First-principles data

When trigonal Ga<sub>2</sub>InAlO<sub>6</sub> in P-3m1, No. 164 is calculated with DFT (r2SCAN), the lowest ω$_{opt}$(Γ) (< 0 if imaginary) is 101.5 cm^-1.
When zinc-blende GaAs in F-43m (-1.5% biaxial strain in the (110) plane) is calculated with MACE-MPA-0 (machine-learned potential), the lowest ω$_{opt}$(Γ) (< 0 if imaginary) is 252.5 cm^-1.